Simulation summary

formula, space group, case, method, remark, result
Nb2V3Fe, R-3m, "Mn substituting for Fe, 1 in 4", HSE06, doubtful: it includes the strain energy of another functional's geometry, substitution energy E_sub 0.09 eV
Ir3Rh, I4/mmm, "(100) surface, 7.6 Å film", BLYP, -, density of states within about 0.2 eV of the Fermi energy 1.584 states/eV per atom